Simulation summary

We ran DD-RSH-CAM on aluminum-site chromium in zinc-blende aluminum arsenide (F-43m) and found that its shortest Cr–As bond length, q = +1 is 2.50 Å, its off-center distance of the Cr dopant, charge state +1 is 0.10 Å, its shortest Cr–As bond length, q = 0 is 2.49 Å, its off-center distance of the Cr dopant, charge state 0 is 0.08 Å, its shortest Cr–As bond length, q = -1 is 2.51 Å and its off-center distance of the Cr dopant, charge state -1 is 0.01 Å.
We ran ωB97M-V/C-PCM//B3LYP-D4 on the aqueous cleavage of the Si-N bond of Si(NH2)2(OH)-NHSiH3 (a cluster model of silicon nitride) by water (helped by F⁻) (3 further explicit waters, etchant at 1 mol/L, associative path) (remark: this method missed its lab check) and found that its Gibbs free energy of the fourth intermediate (adduct) relative to the separated reactants at 25 °C is 36.6 kJ mol⁻¹, its free energy of TS5 (Si-N bond breaking) at 25 °C with respect to the separated reactants is 49.0 kJ mol⁻¹ and its G_rel of the product complex (25 °C, reference: infinitely separated reactants) is -6.7 kJ mol⁻¹.
We ran r2SCAN on r2SCAN+rVV10 geometries on a free-standing (011) film of 8 cation layers cut from polar orthorhombic (Pca21) HfO2 (polar axis c, with 3 HCl taken up on each face per 37 Å² cell) (remark: not checked against measurements; it may have no barrier to the lower form; sensitive to the arrangement of H; only metastable) and found that its vacuum-level shift on going from the negatively to the positively polarised face is -0.58 eV.
When the O atom (of those within 4 Å) whose 1s level changes most at an O vacancy holding one H (charge -1; with two electrons trapped on metals) in amorphous In-Ga-Zn-O (In:Ga:Zn = 4:2:3) is calculated with r2SCAN ΔSCF (remark: not checked against measurements; a learned potential made the glass; without the cell's charged background, about 0.2 eV higher per unit of positive charge; most sites may ionize in a larger cell; some sites include a lasting rearrangement of the glass; most sites are probably less stable than at charge +1), the mean O 1s core-level binding-energy shift over 15 sites (relative to the O mean in the defect-free film) is -0.56 eV, the O 1s BE shift vs. the defect-free film's O mean (lowest of 15 sites) is -1.69 eV and the highest of 15 site-resolved oxygen 1s binding-energy shifts, with the oxygen mean in the defect-free film taken as zero is 0.60 eV.
When an isolated Ag⁰–Cs⁰ atom pair (lowest-lying state found, central collision (b = 0), energy in the centre-of-mass frame) is calculated with scalar-relativistic PBE0 (remark: not checked against measurements), the distance of closest approach r0 at E = 1 eV is 2.234 Å, the distance of closest approach r0 at E = 3 eV is 2.060 Å, the distance of closest approach r0 at E = 10 eV is 1.794 Å, the distance of closest approach r0 at E = 30 eV is 1.527 Å, the distance of closest approach r0 at E = 100 eV is 1.237 Å and the distance of closest approach r0 at E = 300 eV is 0.991 Å.
When Ir_Ta substitutional defect in amorphous Ir45Ta55 (averaged over sites) is calculated with PBEsol on r2SCAN geometries (remark: not checked against measurements; a learned potential made the glass; only 2 sites gave a value; sites were chosen for an easy hop of the host's atom), the impurity–vacancy binding energy with a neighboring V_Ta (positive values mean attraction) is -0.83 eV and the energy barrier for hopping into an adjacent Ta vacancy is 0.68 eV.
We ran r2SCAN with spin–orbit coupling + Boltzmann transport with a constant relaxation time on CsCl-type AgLa (Pm-3m) (r2SCAN lattice parameters and atomic positions) (remark: the same calculation in r2SCAN missed its lab check on Hall coefficients for a constant mean free path; the lattice has imaginary phonons at 295 K in one or more functionals) and found that its ordinary low-field Hall coefficient RH at 295 K (negative for electrons) is 1.28 ×10⁻¹⁰ m³/C.
When an O atom (bonded to 2 In and 1 Zn; 2.77 Å from the defect) at an O vacancy holding one H (charge +1; as H on metal; the missing O was bonded to 1 In and 2 Zn; nearest metals In at 1.8 Å, Zn at 2.1 Å, Zn at 2.7 Å, In at 3.6 Å and In at 3.6 Å) in amorphous indium-zinc oxide (5:1 In:Zn) is calculated with LAK on r2SCAN geometries (remark: such values missed their lab check; a learned potential made the glass), the electric quadrupole coupling constant C_Q of the O-17 nucleus is 4.40 MHz.
We ran harmonic transition-state theory on rev-vdW-DF2 on acac* → CH3C(O)CC(CH3)O* + H* on the Mo(110) surface (acac: acetylacetonate) (remark: this method missed its lab check on barriers) and found that its decadic logarithm of the forward rate coefficient in s⁻¹ at 200 °C is 9.3, its decadic logarithm of the forward rate coefficient in s⁻¹ at 300 °C is 10.0, its decadic logarithm of the forward rate coefficient in s⁻¹ at 400 °C is 10.5 and its log10(k_rev/s⁻¹) at 300 °C, per site at unit coverages is 3.8.
When an O atom (bonded to C; one of 3 alike) of intact adsorbed Mo(CO)6 on pristine (-111) facet of m-ZrO2 (coverage = 0.75/nm2) is calculated with HSE06 ΔSCF on r2SCAN+rVV10 geometries (remark: not checked against measurements), the core-level O 1s binding-energy shift (relative to O bonded to C in gaseous hexacarbonylmolybdenum) is -1.54 eV.
When a Cl atom (in Cl2MoO; bonded to Mo; one of 2 alike) of reacted MoO2Cl2 (split into Cl2MoO (on N) and O (on Si)) on Si(100)-(2×1), with one NH2 and one H on each dimer, and every NH2 on the same side of the row (coverage 0.85 per nm²) is calculated with r2SCAN ΔSCF on r2SCAN+rVV10 geometries (remark: its lab check passed, but had no case like this; other products may be lower), the Cl 2p3/2 BE (vs. E_vac of the adsorbate-free surface, one-point calibration to experiment) is 201.65 eV.
We ran HSE06 on r2SCAN geometries on an O atom (bonded to 2 In and 1 Zn at 1.95 to 2.09 Å) in amorphous InGaZnO4 of low density (4.75 g/cm³) (defect-free, quenched sample 4) (remark: such values missed their lab check; a learned potential made the glass) and found that its electric quadrupole coupling constant C_Q of the O-17 nucleus is 5.70 MHz.
When a palladium interstitial in 2H-molybdenum disulphide (dopant-favourable growth limit, μ_Pd − μ_Pd(elemental) = -0.01 eV) is calculated with r2SCAN+rVV10 with HSE06 band edges (remark: a lower state may be missing; the defect may not keep this charge in a larger cell; not checked against measurements), the E_form at the VBM (q = +2) is 1.60 eV and the E_form at the VBM (q = +1) is 1.36 eV.
We ran scalar-relativistic Hartree-Fock on an isolated pair of neutral V atoms (lowest electronic state found, head-on collision, by centre-of-mass energy) (remark: not checked against measurements) and found that its distance of closest approach r0 at E = 10 eV is 1.463 Å, its distance of closest approach r0 at E = 30 eV is 1.161 Å, its distance of closest approach r0 at E = 100 eV is 0.896 Å, its distance of closest approach r0 at E = 300 eV is 0.693 Å, its distance of closest approach r0 at E = 1000 eV is 0.501 Å and its distance of closest approach r0 at E = 3000 eV is 0.3347 Å.
When randomly placed Zr vacancies in ZrSi2 (Cmcm) (11.8 per 100 lattice sites, or 35% of the Zr sites) is calculated with r2SCAN on PBEsol geometries (remark: many defects may have changed form on relaxing; a cell changed shape, which a film might not allow), the estimated relative weight of Zr states in the Fermi-level PDOS is 52 % and the estimated relative weight of Si states in the Fermi-level PDOS is 48 %.
We ran r²SCAN on a Ga atom (neighbours O at 1.80, 1.81, 1.86 and 1.93 Å; nearest metal Ga at 2.98 Å) in amorphous In-Ga-Zn-O (In:Ga:Zn = 1:4:1) (pristine, quenched model 2) (remark: not checked against measurements; a learned potential made the glass) and found that its Ga 1s BE shift (initial state only) vs. mean Ga BE of the defect-free film is 0.01 eV.